Simulation summary

Task: estimate the DFT (LDA) result for a 2D form of RhTeBr (space group C2/m) (3 layers).
Answer: ionisation energy 5.3 eV

Task: estimate the DFT-r2SCAN result for a vanadium-on-Hf substitution in HfNiP (hafnium nickel phosphide) (space group Pnma) (1 in 8).
Answer: energy of substitution 1.2 eV

Task: estimate the DFT-HSE06 result for HfTi3P2 (space group I4mm).
Answer: computed E_gap 0.0 eV

Q: What does DFT-HSE06 give for a Se-on-N substitution in Ti2N (titanium nitride) (space group P-3m1) (1 in 9)?
A: The DOS near EF (about ±0.4 eV) is 0.435 states/eV per atom.

Task: estimate the DFT-HSE06 result for the (100) surface of Ti4Fe (space group I4/m) (7.1 Å film).
Answer: electron work function 3.5 eV

Task: estimate the HSE06+D3(BJ) result for a Bi-on-Mo substitution (next to 6 S) in TiMoS3Te (space group P3m1) (1 in 6).
Answer: DOS near EF (about ±0.4 eV) 0.248 states/eV per atom

Q: What does MS-B86bl give for Hf5ZrB3N2 (space group P1) (remark: doubtful: it includes the strain energy of another functional's geometry)?
A: The enthalpy of formation is -0.9 eV atom⁻¹.

Task: estimate the r²SCAN+D3(BJ) result for a neutral W interstitial in Ba2La2ZnW2O12 (space group R-3) (38-atom cell).
Answer: M_tot per cell 2 Bohr magnetons and largest local spin magnetic moment μ_spin 1.129 Bohr magnetons